Computed values

When aqueous-phase [Cr(C₂H₃O₂)₂(H₂O)₄]+ (octahedral, quartet, ligand bound by 2 carboxyl O; ligand, in any protonation state: acetate) is calculated with ωB97M-V/SMD//B3LYP-D4 with no outer waters, the intrinsic atomic orbital charge on Cr is 1.56 e, the mean intrinsic atomic orbital charge per acetate ligand is -0.57 e, the mean intrinsic atomic orbital charge per water ligand is 0.15 e, the intrinsic atomic orbital charge on the most positive H is 0.447 e and the spin population on Cr is 2.93.